amorphous In-Ga-Zn-O (In:Ga:Zn = 2:1:3), O atom (bonded to 1 In and 2 Zn at 1.88 to 2.14 Å), defect-free, quenched sample 3 | LAK on r2SCAN geometries (remark: such values missed their lab check; a learned potential made the glass) | quadrupole coupling C_Q of ¹⁷O: 4.19 MHz
clean TiN(100), surface N atom (bonded to 5 Ti, and to Si of the adsorbate; level with the adsorbate-free surface's top heavy atom) beside intact adsorbed SiH3(NMe2), coverage 0.86 per nm² | PBEsol ΔSCF on r2SCAN+rVV10 geometries (remark: its lab check passed, but had no case like this) | core-level N 1s binding energy (from the Fermi level, calibrated to one measured line): 397.60 eV | core-level N 1s binding-energy shift (relative to the substrate's own line): 0.17 eV
gas-phase ligand exchange Ir(EtCp)(CO)2 + Al(CH3)3 → Ir(CH3)(CO)2 + Al(EtCp)(CH3)2 | r2SCAN-D4//ωB97X-D3(BJ) (remark: not checked against measurements) | transition-state enthalpy at 298 K (relative to the separated reactants, singlet path, step 1 of 2): 92.0 kJ/mol
amorphous In-Zn oxide (In:Zn = 2:1), O atom (bonded to 3 In and 1 Zn; 3.45 Å from the defect) at interstitial H (charge +1; as a hydroxyl; nearest metals Zn at 2.4 Å, Zn at 2.5 Å, Zn at 2.5 Å, In at 2.8 Å and Zn at 2.9 Å) | DFT-r2SCAN (remark: such values missed their lab check; a learned potential made the glass; the sign means little, as η is near 1) | quadrupole coupling C_Q of ¹⁷O: -2.78 MHz | field-gradient asymmetry η: 0.97